[r²SCAN+rVV10] BeSr2Sb2 (Ibam, no. 72): density = 4.78 g/cm³, cohesive energy = 3.60 eV/atom
[HSE06+D3] KGeP (R3m, no. 160): net magnetic moment = 0.00 μB/atom
[r²SCAN] CuAlMo2O8 (P-1), (10-1) surface: surface energy = 0.35 J/m2
[r²SCAN+rVV10] CeTe2I2 (C2/m, no. 12): volume = 40.2 Å³/atom
[r²SCAN+rVV10] ScY3Sb4 (Pm-3m, no. 221): formation energy = -1.31 eV/atom
[r²SCAN+rVV10] Bi4Ni3Ca3 (I-43d, no. 220): volume = 23.3 Å³/atom
[the study of adsorption in HSE06 (starting from r²SCAN's structures)] Hf4In3C2 (P63/mmc), (0001) surface: adsorption energy of H by HSE06 = 0.39 eV
[r²SCAN] Ga2CoMg (P2_1/c, no. 14): volume = 14.9 Å³/atom